Simulation summary

Al7BN8 (space group Cm), Ag on Al's site, an ordered alloy, on the 4b site with 4 N neighbours at a mean 1.90 Å
functional: r2SCAN
Ag–N nearest-neighbour bond length for charge -2: 2.17 Å
Ag displacement from the ideal lattice site, charge state -2: 0.30 Å